{"compound": "wurtzite aluminium arsenide", "system": "uniaxially strained by -2% along [0001]", "observed": "unstrained AlAs (sphalerite, F-43m): electronic permittivity = 8.16 (extrapolated to high frequency), refractive index = 3.2 (at 540 nm)", "method": "PBEsol", "softest optical mode frequency at q = 0 (negative if unstable) [cm-1]": 63.65, "mean electronic dielectric constant ε_∞": 9.488, "n_∞ (orientational average)": 3.080}
{"compound": "AuSnSb", "space_group": "P3m1", "method": "PBEsol", "softest optical mode frequency at q = 0 (negative if unstable) [cm-1]": 93.63}
{"compound": "lead vanadium oxide (Pb2VO4)", "space_group": "I4/mmm, tetragonal", "method": "r2SCAN", "softest optical mode frequency at q = 0 (negative if unstable) [cm-1]": -70.85}
{"compound": "TiAg2Al", "space_group": "Fm-3m", "method": "SevenNet-0 (machine-learned potential)", "softest optical mode frequency at q = 0 (negative if unstable) [cm-1]": 82.14}
{"compound": "Cd5Pb3S7Te", "space_group": "Cm, monoclinic", "method": "MACE-MPA-0 (machine-learned potential)", "softest optical mode frequency at q = 0 (negative if unstable) [cm-1]": 20.86}
{"compound": "barium gallium niobium oxide (Ba2GaNbO6)", "space_group": "P4/mmm, tetragonal", "system": "uniaxially strained by -2.4% along [100]", "method": "PBEsol", "softest optical mode frequency at q = 0 (negative if unstable) [cm-1]": -155.1}
{"compound": "intermetallic BaNi2Ga5", "space_group": "Immm, orthorhombic", "method": "PBEsol", "softest optical mode frequency at q = 0 (negative if unstable) [cm-1]": 55.23}
{"compound": "TiMoRu2", "space_group": "P4/mmm", "method": "PBEsol", "softest optical mode frequency at q = 0 (negative if unstable) [cm-1]": 134.9}